Simulation summary

Formula & Space group & System & Functional & Remark & Result \\
\hline
triclinic ZrS2I2 & P-1 & - & DFT (LDA) & - & hole mass (harmonic mean over directions) 1.522 m_e \\
double perovskite NbAlSr2O6 & - & (111) in-plane biaxial strain of +1.5% & r2SCAN+rVV10 & doubtful: the result may have an error that comes from the set-up or the analysis & hole mass (harmonic mean over directions) 1.248 m_e \\
C6H14Se5 & C2 & at 3 GPa & HLE16 & doubtful & hole mass (harmonic mean over directions) 1.846 m_e \\
monoclinic ordered Zn0.25Cd0.75S & Pm & - & DFT (PBEsol) & - & hole mass (harmonic mean over directions) 0.360 m_e; median energy of the optical transitions 5.566 eV \\
orthorhombic CBr3F & Pnma & at 6 GPa & DFT (LDA) & - & hole mass (harmonic mean over directions) 2.054 m_e \\
Ga2SeTe2 & Imm2 & - & GLLB-SC & - & hole mass (harmonic mean over directions) 0.417 m_e \\
YAgSSe & P21 & at 2 GPa & LAK & - & hole mass (harmonic mean over directions) 0.573 m_e \\
monoclinic B2S2O9 & C2 & - & r2SCAN+rVV10 & doubtful & hole mass (harmonic mean over directions) 2.813 m_e \\
Sn3SbO4F3 & R3 & - & DFT (PBEsol) & - & hole mass (harmonic mean over directions) 2.218 m_e \\
monoclinic ordered InSe0.5S0.5 & Cm & - & TASK & - & hole mass (harmonic mean over directions) 0.408 m_e \\
triclinic C10H11NTe & P-1 & at 4 GPa & r2SCAN+D4+SOC & doubtful & hole mass (harmonic mean over directions) 1.684 m_e \\
Li2AuTaSe2S2 & Fmm2 & - & r2SCAN+SOC & - & hole mass (harmonic mean over directions) 1.214 m_e \\
orthorhombic NbBiO4 & Cmc21 & - & DFT (r2SCAN) & - & hole mass (harmonic mean over directions) 1.475 m_e \\
scheelite WSrO4 & I41/a & +3% axial strain along [110] at fixed cross-section & DFT (PBEsol) & doubtful & hole mass (harmonic mean over directions) 2.432 m_e \\
trigonal Be5Cd3S4Se4 & P3m1 & at 16 GPa & rVV10 & - & hole mass (harmonic mean over directions) 0.284 m_e \\
monoclinic SnInS3 & C2/m & - & r2SCAN+D3(BJ) & - & hole mass (harmonic mean over directions) 0.749 m_e \\
rhombohedral AgScSe2 & R-3m & - & DFT (PBEsol) & - & hole mass (harmonic mean over directions) 0.236 m_e \\
Mg2P2O7 & P21/c & - & PBEsol+U & - & hole mass (harmonic mean over directions) 3.106 m_e \\
monoclinic C4H10Se & P21 & - & r2SCAN+D3(BJ) & - & hole mass (harmonic mean over directions) 4.051 m_e \\
C8H6N2S6 & P21/c & at 2 GPa & r2SCAN+D3(BJ) & - & hole mass (harmonic mean over directions) 0.897 m_e \\
triclinic ordered LiAl0.25Ga0.75O2 & P1 & - & DFT (r2SCAN) & - & hole mass (harmonic mean over directions) 1.298 m_e \\
CoIn2S4 & I-4 & - & vdW-DF2 & - & hole mass (harmonic mean over directions) 1.081 m_e; largest spin moment on one atom 2.185 μB \\
rhombohedral Bi2SbGaS6 & R3m & at 3 GPa & rVV10 & doubtful: the gap is so narrow that the bands may be inverted & hole mass (harmonic mean over directions) 0.434 m_e \\
HfPtS4 & P1 & at 6 GPa & r2SCAN+rVV10 & - & hole mass (harmonic mean over directions) 0.613 m_e \\
In2HfBr2I4 & C2/m & +1.5% biaxial strain in the (100) plane & hybrid DFT (HSE06) & doubtful & hole mass (harmonic mean over directions) 0.921 m_e \\
CsHBr2 & I4/mcm & - & hybrid DFT (HSE06) & doubtful & hole mass (harmonic mean over directions) 1.393 m_e \\
tetragonal HfMnCu2S4 & I-42m & (010) in-plane biaxial strain of -1% & DFT (PBEsol) & - & hole mass (harmonic mean over directions) 1.070 m_e; largest spin moment on one atom 3.921 μB; energy relative to the unstrained cell 1.207 meV/atom; mean in-plane stress, positive in tension -0.996 GPa \\
monoclinic ordered PbCdSe0.5Te0.75S0.75 & Pm & - & DFT (PBEsol) & - & hole mass (harmonic mean over directions) 0.461 m_e \\
monoclinic C18H14N2S4 & P21/c & (100) in-plane biaxial strain of +0.5% & r2SCAN+D4 & doubtful & hole mass (harmonic mean over directions) 5.037 m_e \\
Mg2ZrHfN4 & P2/m & - & EV93 & - & hole mass (harmonic mean over directions) 0.491 m_e \\
N & P-1 & +0.75% uniaxial strain along [010] & DFT (LDA) & - & hole mass (harmonic mean over directions) 4.934 m_e \\
monoclinic WO3 & P21/c & under +4.5% shear between [010] and [001] & hybrid DFT (HSE06) & - & hole mass (harmonic mean over directions) 1.751 m_e; energy relative to the unstrained cell 5.692 meV/atom; shear stress 2.819 GPa \\